With DFT (r2SCAN), we obtain for Ag5Fe3Al2S10 (silver iron aluminum sulfide) (Pm) (anion: S) a ΔE_rxn for hydrolytic decomposition yielding H2S of -1.06 eV per H₂O. Calculations on Mn2NiZnSb (manganese nickel zinc antimonide) (P-6m2) with DFT (r2SCAN) yield a largest atomic magnetic moment of 3.78 Bohr magnetons, a saturation magnetisation μ_0M_s of 1.14 T, a magnitude of the spin polarisation of the Fermi-level density of states of 20 % and a FM stabilisation energy against the most favourable competing order of 14 meV per magnetic atom.